{"compound": "NiOF3", "space_group": "#12", "method": "HISS", "largest on-site spin moment [μ_B]": 2.179}
{"compound": "neptunium tetrafluoride", "space_group": "#141", "method": "HSE06", "largest on-site spin moment [μ_B]": 2.594}
{"compound": "C4H12Br4CuN2", "space_group": "#15", "method": "LDA", "largest on-site spin moment [μ_B]": 0.412}
{"compound": "TlCrO2Cl2", "space_group": "#25", "system": "alternating spin-up and spin-down (100) planes", "method": "HSE06", "largest on-site spin moment [μ_B]": 2.658}
{"compound": "Cr3AgSe8", "space_group": "#12", "system": "FM spin arrangement", "method": "HSEsol", "largest on-site spin moment [μ_B]": 3.215}
{"compound": "NaTmSe2", "space_group": "#166", "method": "HSE06", "largest on-site spin moment [μ_B]": 1.958}
{"compound": "CrBrI2", "space_group": "Ama2", "method": "PBEsol+SOC", "remark": "not the ground state", "largest on-site spin moment [μ_B]": 2.989, "largest absolute orbital contribution to an atom's magnetic moment [μ_B]": 0.059}
{"compound": "ScCrO4", "space_group": "#63", "method": "HSE06", "largest on-site spin moment [μ_B]": 0.949}